{"formula": "CH2CHCCH_ads on ruthenium (10-15)", "xc": "optB88-vdW//rev-vdW-DF2", "remark": "the same calculation in rev-vdW-DF2 missed its lab check on binding energies", "G_ads (harmonic), 10 Pa, 200 °C [eV]": -2.54, "G_ads (harmonic), 10 Pa, 300 °C [eV]": -2.24, "G_ads (harmonic), 10 Pa, 400 °C [eV]": -1.95}